DFT results

* vanadium-doped 2H-WS₂ (P63/mmc) at a doping level of 7.7×10²⁰ atoms/cm³ (4.17% W-site substitution), layered bulk, periodic dopants (q = 0), undoped r2SCAN+rVV10 cell, w/o SOC: LAK on r2SCAN+rVV10 geometries (remark: not checked against measurements) centroid of the V d resonance in the conduction band with respect to the VBM 1.79 eV, minimum energy E_min of the V d-derived band in the CB (vs. VBM) 1.28 eV, upper edge of the V d level in the conduction band relative to the VBM 2.32 eV, fractional occupation of the V d level in the conduction band 0.0 %, fraction of the conduction-band V d level localized on V 32 %
* V-doped 2H-MoS₂ (P63/mmc, 12.5% of Mo sites substituted, 2.3×10²¹ cm⁻³), layered bulk, periodic dopants (q = 0), undoped r2SCAN+rVV10 cell, w/o SOC: r2SCAN on r2SCAN+rVV10 geometries (remark: not checked against measurements) centroid of the V d resonance in the conduction band with respect to the VBM 1.64 eV, minimum energy E_min of the V d-derived band in the CB (vs. VBM) 0.990 eV, upper edge of the V d level in the conduction band relative to the VBM 2.26 eV, fractional occupation of the V d level in the conduction band 0.0 %, fraction of the conduction-band V d level localized on V 38 %